At the r²SCAN level, an In atom (bonded to 4 O at 2.00 to 2.08 Å) in amorphous InGaZnO4 of low density (4.75 g/cm³) (defect-free, quenched sample 3) (remark: such values missed their lab check, which had only other elements; a learned potential made the glass; the sign means little, as η is near 1) shows a ¹¹⁵In C_Q of -233 MHz and an asymmetry ηQ of the quadrupole coupling tensor of 0.98.